Calculated properties

With r²SCAN+D3(BJ), we obtain for PtNiS4 in P-1 a volume of 17.0 Å³/atom.